Co/Si-terminated CoSi(100) with one Co atom 0.9 Å below the surface replaced by Sc (Sc relaxes off the site) was studied in BEEF-vdW on rescaled rev-vdW-DF2 geometries (remark: the same calculation in rev-vdW-DF2 missed its lab check on pure metals; the clean slab may be magnetic), where its Sc_Co defect formation energy (μ_Sc from solid Sc, μ_Co from ferromagnetic bulk Co) equals -0.17 eV.